formula; space group; functional; formation energy [eV per atom]
BiF₅; P4/nbm, tetragonal; r2SCAN+rVV10; -1.76